DFT results

Ba₄SrCaN₂Bi₂ (Cmmm, #65) by HSE06 -> calculated band gap 0.23 eV
Pb₂SeTe (I4₁/amd, #141), (101) surface, d_slab = 11.2 Å by LAK -> ionization potential 4.70 eV